Calculated properties

| Compound | Space group | Functional | Electrical resistivity due to phonon scattering at 300 K along the least resistive direction, with spin-orbit interaction [uOhm cm] | Maximum-to-minimum directional resistivity ratio including the spin-orbit interaction | Phonon-limited resistivity at 77 K from the Ziman formula, including spin-orbit coupling [uOhm cm] | Phonon-limited (1/ρ)(dρ/dT) at T = 300 K (with SOC) [% per K] | τ_Drude (300 K, SOC) [fs] | PBEsol+SOC intraband plasma frequency [eV] |
|---|---|---|---|---|---|---|---|---|
| rock-salt HfC | Fm-3m | GGA-PBEsol | 15.30 | 1.00 | 1.14 | 0.513 | 29.9 | 3.27 |
| tetragonal Cu2 Ta3 | I4/mmm | GGA-PBEsol | 18.27 | 3.02 | 4.00 | 0.355 | 9.9 | 4.59 |